Computed values

According to r2SCAN+U+rVV10, MoFeCl6 (Cc) (remark: the magnetic order is undecided) has a magnetization M of 0.25 Bohr magnetons per atom.
According to PBE+D3, C2S4F2 (P-1) has a magnetization M of 0.00 Bohr magnetons per atom.
At the r2SCAN level, Mo2CH (P-3m1) shows a magnetization M of 0.00 Bohr magnetons per atom.
At the HSEsol level, LaRbS2 (R-3m) shows a magnetization M of 0.00 Bohr magnetons per atom.
At the r2SCAN+rVV10 level, PaNTe (Pmmn) shows a magnetization M of 0.00 Bohr magnetons per atom.
According to r2SCAN, stibiotantalite (TaSbO4) has a magnetization M of 0.00 Bohr magnetons per atom.
At the r2SCAN+U level, OsFeMg2O6 (R3) shows a magnetization M of 0.20 Bohr magnetons per atom.
At the PBE level, Heusler Co2TiAl (Fm-3m) shows a magnetization M of 0.25 Bohr magnetons per atom. As measured, it has a saturation moment per atom of 0.185 μB (L2_1 Heusler).
At the r2SCAN0 level, RaBa2Cl6 (I4/mmm) shows a magnetization M of 0.00 Bohr magnetons per atom.
At the r2SCAN level, CaNiC2N2 (R-3m) shows a magnetization M of 0.00 Bohr magnetons per atom.
At the r2SCAN level, Sc2Mo3Si4 (Pnma) shows a magnetization M of 0.00 Bohr magnetons per atom.
According to PBE, cubic antiperovskite Sr3AsN has a magnetization M of 0.00 Bohr magnetons per atom.
According to r2SCANh, Ruddlesden-Popper Sr2SnO4 (I4/mmm) has a magnetization M of 0.00 Bohr magnetons per atom.
According to r2SCAN+U+rVV10, sodium tetrachlorocobaltate (Pnma) (remark: the magnetic order is undecided) has a magnetization M of 0.00 Bohr magnetons per atom.
According to r2SCAN, PtPaSi (P-6m2) has a magnetization M of 0.00 Bohr magnetons per atom.
According to r2SCAN, TaReSi (Ima2) has a magnetization M of 0.00 Bohr magnetons per atom.